## amorphous SiO2 bearing 4.1 fluorine atoms per square nanometer, C atom (bonded to 3 H and C; one of 6 alike) of intact adsorbed Mo(NtBu)2(NMe2)2, adsorbed at an areal density of 0.69/nm²
HSE06 ΔSCF on r²SCAN+rVV10 geometries results
remark: not checked against measurements; one small patch, and a learned potential made the glass; the surface is metastable, as it has a lower form
core-level C 1s binding-energy shift (relative to C bonded to 3 H and C in gaseous Mo(NtBu)2(NMe2)2): 0.78 eV

## interstitial O2 molecule in amorphous In-Ga-Zn oxide (In:Ga:Zn = 5:1:3)
DD-PBE0 results
remark: a learned potential made the glass; not checked against measurements, and a related check on crystals missed
site-to-site standard deviation of the effective correlation energy U at void-adjacent sites: 0.32 eV

## amorphous ternary oxide containing gallium and zinc in a mole ratio of 2 to 1, Zn atom (bonded to 4 O; 3.64 Å from the defect) at an O vacancy holding one H (charge -1; as H on metal; the missing O was bonded to 3 Ga; nearest metals Ga at 1.6 Å, Ga at 1.7 Å, Ga at 2.2 Å, Zn at 3.3 Å and Ga at 3.5 Å)
LAK on r²SCAN geometries results
remark: such values missed their lab check; a learned potential made the glass; metals trap two of the electrons
⁶⁷Zn NQCC (C_Q): -15.6 MHz

## monoclinic zirconia (P21/c), Zr_i, spin-polarized, total moment 0 μB at charge state 0 and 1 μB at charge state -1, not the lowest-energy structure but a metastable one at charge state 0
HISS results
remark: this method missed its lab check
acceptor level (0/-1) above E_v: 5.54 eV
acceptor level (0/-1) below E_c: 0.60 eV

## Cl-covered Si(100)-p(2×1) with all dimers doubly occupied (one Cl per dimer Si), Al atom (in C6H18AlN3; bonded to 3 N, and to Cl of the surface) of reacted Al(NMe2)3 (turned into C6H18AlClN3 (with Cl from the slab, on Si)), adsorbed at an areal density of 0.85/nm²
HSE06 ΔSCF on r²SCAN+rVV10 geometries results
remark: its lab check passed, but had no case like this; its calibration, in a metal, may not carry over; other products may be lower
binding energy E_b of the aluminum 2p3/2 level with respect to the vacuum level of the surface without adsorbates (calibrated to one measured line): 78.10 eV

## SiHCl3* ⟶ SiCl3* + H* on a 15.8 nm⁻² Si-precovered, Si-terminated PtSi(011) surface (b < a < c), 1.58 nm² surface supercell
harmonic transition-state theory on RPBE//rev-vdW-DF2 results
remark: the saddle has no imaginary mode on a rigid slab; the search may have missed a lower arrangement of the layer; may be too fast, as any rise to the separated fragments isn't counted
log₁₀ of the surface reaction probability per collision from the gas phase at 300 °C: -15.8

## A-lanthanum oxide, Hf_La-H_i, charge 0, at a 4-fold site of O, Cs symmetry, atom: the defect's H, with 6 La and 6 O as neighbours
r2SCAN results
Einstein frequency along the stiffest axis (all other atoms fixed): 1069 1/cm
single-atom vibrational frequency along the axis of intermediate stiffness with all other atoms frozen: 899 1/cm
Einstein-oscillator wavenumber ν̃_E for one atom vibrating along its axis of smallest force constant in an otherwise rigid lattice: 785 1/cm

## V_O in amorphous In-Nb-O (In:Nb = 5:1 at. ratio), site-averaged value
HSE06 + transition-state theory with r²SCAN prefactors results
remark: a learned potential made the glass; not checked against measurements; leaves out hops that are too fast for the theory, which lowers the mean
order of magnitude (log10) of the per-second rate of the vacancy's lowest-barrier move at 100 °C, charge state +2: 5.0
order of magnitude (log10) of the per-second rate of the vacancy's lowest-barrier move at 250 °C, charge state +2: 6.9
order of magnitude (log10) of the per-second rate of the vacancy's lowest-barrier move at 400 °C, charge state +2: 8.2

## cubic ordered Mg0.75Cd0.25Te (P-43m), Si_i, ordered alloy, under the most favorable growth conditions for the defect, Δμ_Si = 0 eV relative to the elemental phase
r²SCAN+rVV10 with HSE06 band edges results
remark: a lower state may be missing; not checked against measurements
formation energy E_f of the defect with charge +2 for a Fermi level at the top of the valence band: 0.65 eV
formation energy E_f of the defect with charge +1 for a Fermi level at the top of the valence band: 1.89 eV
formation energy E_f of the defect with charge 0 for a Fermi level at the top of the valence band: 3.38 eV
formation energy E_f of the defect with charge -1 for a Fermi level at the top of the valence band: 5.79 eV
formation energy E_f of the defect with charge -2 for a Fermi level at the top of the valence band: 8.52 eV
energy of defect formation with the Fermi level at the gap centre: 3.27 eV

## corundum (alumina), Hf_Al-N_O, charge +1, spin 1/2, about C1 symmetry, nucleus: Al with 5 O at 1.81 to 2.04 Å and 1 N at 1.93 Å, 1.93 Å from the atom with the most spin
DD-PBE0 on HSE06 geometries results
remark: the sign means little, as η is near 1
²⁷Al quadrupolar coupling constant: 4.32 MHz

## ordered Hf0.5Zr0.5O2 (Pc), Sr_Hf-Y_Hf, ordered alloy, lowest-energy configuration for each charge state
HSE06 results
remark: the pair may not be bound; not checked against measurements
relaxation volume for q = -3, E_F at the VBM: 23.7 Å3
relaxation volume for q = -3, E_F at the CBM: 18.5 Å3
change in formation energy per unit tensile biaxial strain in the (001) plane for charge state -3 with the Fermi level at the valence band maximum: -379 meV/%
strain coefficient of the formation energy for uniaxial stress along [100], tension positive, charge state q = -3, E_F = VBM: -42 meV/%

## Zn solute in the Σ19 (331)/[1-10] symmetrical tilt grain boundary of fcc Cu, solute on the Cu site 1.8 Å away from the interface plane, boundary area of 1.11 nm² per solute atom
r2SCAN results
remark: this method missed its lab check
impurity segregation energy with respect to the substitutional position in bulk Cu (negative = attractive): -0.03 eV

## fluorinated monoclinic HfO2(-111), with 18.3 F per nm², surface Hf atom (bonded to 4 F and 4 O; 2.3 Å below the adsorbate-free surface's top heavy atom) beside intact adsorbed AlMe2Cl, coverage 0.76 per nm²
r²SCAN on r²SCAN+rVV10 geometries results
remark: the surface is metastable, as it has a lower form; a bond of the surface opens
net Bader charge of the hafnium atom in the ground state: 2.75 e

## cubic rhodium (Rh) (Fm-3m), randomly distributed substitutional Ru on Rh sites, concentration of 25.0 per 100 host sites, no thermal vibrations, isotropic average
LDA + Kubo-Greenwood on PBEsol geometries results
residual resistivity ρ_0: 8.2 uOhm cm
ratio of residual resistivity ρ_0 to defect content: 0.33 μΩ cm per % of sites

## AlSb (F-43m) with 6.25% of the Al atoms replaced by Be (1.1×10²¹ cm⁻³), regular array of uncharged dopant atoms, r2SCAN+rVV10-optimized cell of the undoped host, spin-orbit effects omitted
HSE06 on r²SCAN geometries results
remark: not checked against measurements
hole–dopant scattering potential (rms matrix element × cell volume) for states 0.72 Å⁻¹ apart and 0.22 eV from the band edge: 36 eV Å³

## tetragonal molybdenum disilicide (MoSi2) (I4/mmm), rhodium impurity atoms dissolved, Δμ_i ≤ 0 and vacancy E_f ≥ 0 as the only bounds on the rich limits, no limits from other compounds
PBEsol on r²SCAN geometries results
remark: the same calculation in r2SCAN missed its lab check; may not be converged with the cell's size; this route is in doubt
activation energy for Mo-vacancy-mediated diffusion at equilibrium under Mo-rich conditions, referenced to the most stable site: 9.66 eV
activation energy for Si-vacancy-mediated diffusion at equilibrium under Mo-rich conditions, referenced to the most stable site: 2.85 eV
activation energy for Mo-vacancy-mediated diffusion at equilibrium under Si-rich conditions, referenced to the most stable site: 7.86 eV
activation energy for Si-vacancy-mediated diffusion at equilibrium under Si-rich conditions, referenced to the most stable site: 6.46 eV

## cubic ordered In0.25Al0.75P (P-43m), vanadium substituting for Al, chemically ordered alloy, growth conditions giving the lowest formation energy, Δμ(V) = -1.09 eV, Δμ(Al) = -0.74 eV with respect to elemental V and Al
r²SCAN with HSE06 band edges results
remark: not checked against measurements
formation energy E_f of the defect with charge +2 for a Fermi level at the top of the valence band: 1.08 eV
formation energy E_f of the defect with charge +1 for a Fermi level at the top of the valence band: 0.97 eV
formation energy E_f of the defect with charge 0 for a Fermi level at the top of the valence band: 1.46 eV
formation energy E_f of the defect with charge -1 for a Fermi level at the top of the valence band: 3.45 eV
formation energy E_f of the defect with charge -2 for a Fermi level at the top of the valence band: 6.40 eV
energy of defect formation with the Fermi level at the gap centre: 1.46 eV

## amorphous In-Ga-Zn oxide (In:Ga:Zn = 1:1:2), Ga atom (bonded to 4 O; 3.34 Å from the defect) at an O vacancy (charge +2; the missing O was bonded to 4 Zn; nearest metals Zn at 2.2 Å, Zn at 2.5 Å, Zn at 2.6 Å, Ga at 3.3 Å and Ga at 3.6 Å)
r2SCAN results
remark: such values missed their lab check; a learned potential made the glass
⁷¹Ga quadrupole coupling constant (C_Q): 18.7 MHz
EFG asymmetry parameter η: 0.60

## interstitial V in amorphous Ru80P20, geometry-optimized from the largest cavities, site average
RPBE on r²SCAN geometries results
remark: not checked against measurements; a learned potential made the glass
incorporation energy with respect to bulk V: -0.42 eV
insertion energy at the transition state of the easiest hop, with respect to bulk V: 0.58 eV

## amorphous GeS2, reaction S-S + H2O → S-OH + H-S of one molecule with one S-S bond, at one 2.05 Å bond picked for a low product, with the attacked S bonded to 2 S, and the leaving S to 1 S and 1 Ge at an angle of 98° to the bond, at the transition state
r²SCAN+rVV10 results
remark: a learned potential made the glass
wavenumber of the imaginary mode with the remaining glass immobilised: 111 1/cm
distance between the attacked and leaving S atoms: 3.54 Å
d(S–O) between the attacked atom and the O from the molecule: 1.92 Å
d(O_molecule–H_transferred): 1.09 Å
distance between the leaving-group sulfur and the transferring hydrogen: 1.75 Å

## HfF4(100) surface, ligand transfer F* + Al(CH3)3 → CH3* + AlF(CH3)2, which hands CH3 to a top Hf atom (originally bonded to 6 F; already with 1 CH3 in place of as many F), surface unit cell of 1.52 nm²
ωB97M-V//r²SCAN+rVV10 results
remark: not checked against measurements
ΔE_ads before reaction (negative if bound): -1.16 eV
E(adsorbed products) − E(separated reactants): -1.48 eV
ΔE_rxn (separated reactants → separated products, lowest-energy surface configuration found): 0.40 eV

## reaction Ti(N(CH3)2)4* → Ti(N(CH3)2)3* + N(CH3)2* on Si/Ti-terminated C54-TiSi2(131) (axes a < b < c)
optB88-vdW//rev-vdW-DF2 results
remark: the same calculation in rev-vdW-DF2 missed its lab check; no saddle, as the path falls straight to the products
peak energy of the proposed reaction pathway with respect to the adsorbed reactant: 0.03 eV
energy of the highest point on the proposed path relative to the gas-phase reactant: -2.87 eV

## amorphous In-Ga oxide (In:Ga = 2:1), O atom (neighbours Ga at 1.92 Å (which has 5 O), In at 2.06 Å (6 O), In at 2.13 Å (6 O)), defect-free, quenched sample 3, 1 eV broadening, energy scale calibrated to ZnO's measured peak
LAK with a full core hole on r²SCAN geometries results
remark: such values missed their lab check; a learned potential made the glass
rising-edge energy at 0.25 Mb in the O K-edge absorption spectrum: 531.36 eV
O K-edge XAS centroid (528–548 eV): 539.01 eV
X-ray absorption peak energy E_p (O K edge, 1st of 3 peaks): 534.5 eV
energy of the 2nd of 3 maxima in the oxygen K-edge X-ray absorption spectrum: 539.9 eV
position of the 3rd of 3 oxygen K-edge X-ray absorption peaks: 544.3 eV

## O-covered Mo(110) (0.50 ML, threefold sites, 2×1), C atom (bonded to 3 H and N; one of 4 alike) of intact adsorbed Hf(NEtMe)4, adsorbed at an areal density of 0.55/nm²
RPBE ΔSCF on r²SCAN+rVV10 geometries results
remark: not checked against measurements; at best metastable, as a reacted form is lower
core-level C 1s binding-energy shift (relative to C bonded to 3 H and N in gaseous Hf(NEtMe)4, a mean over 4 such atoms, after adding the adsorbate-free surface's work function): -0.83 eV